crystal  system  functional  remark  quadrupole coupling C_Q of ⁷¹Ga [MHz]  field-gradient asymmetry η
non-crystalline In–Ga–Zn oxide with [In]:[Ga]:[Zn] = 4:1:1  Ga atom (bonded to 5 O; 3.96 Å from the defect) at an O vacancy (charge +2; the missing O was bonded to 2 In and 2 Zn; nearest metals In at 2.0 Å, Zn at 2.4 Å, In at 2.7 Å, Zn at 2.8 Å and In at 3.4 Å)  r2SCAN  such values missed their lab check; a learned potential made the glass; includes a lasting rearrangement of the glass; the sign means little, as η is near 1  6.5  0.92
amorphous InGaO_x (In/Ga = 3/1)  Ga atom (bonded to 4 O; 3.47 Å from the defect) at an O vacancy (charge 0; the missing O was bonded to 3 In and 1 Ga; nearest metals Ga at 1.5 Å, In at 1.8 Å, In at 2.4 Å, In at 3.3 Å and Ga at 3.3 Å)  r2SCAN  such values missed their lab check; a learned potential made the glass  20.6  0.34